DFT results

DFT (r2SCAN) gives TiV4Si3 [I4/mcm] a density of states within about 0.4 eV of the Fermi level of 0.767 states/eV per atom.
r2SCAN+rVV10 gives monoclinic TiMoSi₄ [P2/c] a density of states within about 0.4 eV of the Fermi level of 0.365 states/eV per atom.
DFT (PBE) gives orthorhombic VMn₃O₈ [Pmmm] ((010) in-plane biaxial strain of +1%) a density of states within about 0.4 eV of the Fermi level of 0.253 states/eV per atom, a spin polarisation near the Fermi level of 31.62 %, a largest spin moment on one atom of 2.447 μB, an energy relative to the unstrained cell of 2.985 meV/atom and a mean in-plane stress, positive in tension of 5.029 GPa.
DFT (PBE) gives hexagonal Ta₃C₂Si [P6₃/mmc] ((0001) in-plane biaxial strain of -0.5%) a density of states within about 0.4 eV of the Fermi level of 0.442 states/eV per atom.
LAK predicts that monoclinic ZrHfSi₄ [C2/m] (in the ZrTiSi₄ lattice) has a density of states within about 0.4 eV of the Fermi level of 0.238 states/eV per atom.
DFT (PBEsol) predicts that trigonal MgCu₃O₄ [P3m1] has a density of states within about 0.4 eV of the Fermi level of 0.853 states/eV per atom.
WC gives CoPdNi2Si8 [Cm] (at 6 GPa) a density of states within about 0.4 eV of the Fermi level of 0.200 states/eV per atom.
DFT (PBEsol) predicts that LuLaRu6Si4 [P6/mmm] (at 3 GPa) has a density of states within about 0.4 eV of the Fermi level of 0.794 states/eV per atom.
DFT (PBEsol) predicts that tetragonal Ba₃Ru₂O₇ [I4/mmm] has a density of states within about 0.4 eV of the Fermi level of 0.490 states/eV per atom and a spin polarisation near the Fermi level of -15.85 %.
DFT (PBE) gives LaO [R3m] (on the lattice of GdO) (remark: doubtful) a density of states within about 0.4 eV of the Fermi level of 1.334 states/eV per atom.
DFT (PBE) predicts that HfZr2VN4 [Pmm2] (no spin) has a density of states within about 0.4 eV of the Fermi level of 0.501 states/eV per atom and an energy relative to the ferromagnetic start of 85.06 meV per V atom.
DFT (r2SCAN) predicts that rhombohedral Ti₇CN₆ [R-3m] (uniaxial strain ε = -2.4% along [1-100]) has a density of states within about 0.4 eV of the Fermi level of 0.374 states/eV per atom, an energy relative to the unstrained cell of 8.628 meV/atom and a uniaxial stress, positive in tension of -12.03 GPa.
DFT (PBEsol) predicts that monoclinic WIr₃O₈ [C2/m] ((100) in-plane biaxial strain of -0.75%) has a density of states within about 0.4 eV of the Fermi level of 0.413 states/eV per atom.
revTPSS predicts that RuCo3Si8 [C2/m] (at 6 GPa) has a density of states within about 0.4 eV of the Fermi level of 0.378 states/eV per atom.
PBE+D3(BJ) predicts that orthorhombic TaMo₃Se₈ [Imm2] ((010) in-plane biaxial strain of -1%) (remark: doubtful) has a density of states within about 0.4 eV of the Fermi level of 0.281 states/eV per atom.
LAK predicts that monoclinic Ti₃Pd₄NiSi₈ [Pm] has a density of states within about 0.4 eV of the Fermi level of 0.377 states/eV per atom.
DFT (PBEsol) gives TiHf2NbO8 [P2] (+1.5% uniaxial strain along [010], other dimensions held) (remark: doubtful: the average over energy may be far from the value at the Fermi level itself, and can even change the other way) a density of states within about 0.4 eV of the Fermi level of 0.327 states/eV per atom and a spin polarisation near the Fermi level of 55.34 %.
DFT (r2SCAN) predicts that orthorhombic TiVCo₂Si₂ [Pmn2₁] ((001) in-plane biaxial strain of +0.75%) has a density of states within about 0.4 eV of the Fermi level of 0.706 states/eV per atom, an energy relative to the unstrained cell of 1.590 meV/atom and a mean in-plane stress, positive in tension of 2.706 GPa.
revPBE gives monoclinic Au₂Ag₃In₅Bi₂ [Cm] a density of states within about 0.4 eV of the Fermi level of 0.366 states/eV per atom.
DFT (PBE) gives trigonal ZrTiTaN₃ [P3m1] a density of states within about 0.4 eV of the Fermi level of 0.398 states/eV per atom.
DFT (PBEsol) predicts that cubic Fe₃GaB [Pm-3m] (opposite spins on successive (111) layers) has a density of states within about 0.4 eV of the Fermi level of 1.005 states/eV per atom, a largest spin moment on one atom of 1.445 μB and an energy relative to the ferromagnetic start of 59.64 meV per Fe atom.
DFT (r2SCAN) gives hexagonal WMo₃N₄ [P6₃mc] a density of states within about 0.4 eV of the Fermi level of 0.368 states/eV per atom.
DFT (PBE) predicts that CrNbO4 [Cmmm] (spins alternating (010) planes) has a density of states within about 0.4 eV of the Fermi level of 0.170 states/eV per atom, a largest spin moment on one atom of 2.326 μB and an energy relative to the ferromagnetic start of 1.54 meV per Cr atom.
DFT (PBEsol) gives tetragonal SrBiNO₂ [I4/mcm] (remark: doubtful) a density of states within about 0.4 eV of the Fermi level of 0.321 states/eV per atom.